Calculated properties

A defect pair of a F atom occupying an O lattice site and an O-site vacancy in monoclinic ZrO2 (charge 0, spin 1/2, on the O site with 4 Zr at a mean 2.21 Å and the O site with 3 Zr at a mean 2.09 Å, about C1 symmetry, nucleus: Zr with 5 O at 2.11 to 2.23 Å and 1 F at 2.23 Å, with the most spin) was studied in HSE06 (remark: hardly checked against measurements for such a metal; much of the isotropic part may be the PAW potential's error; the isotropic part is numerically unsure by about 3 MHz; the orbital term is left out, and may be large; the isotropic part lacks core polarization), where its isotropic ⁹¹Zr HFCC equals 47.0 MHz.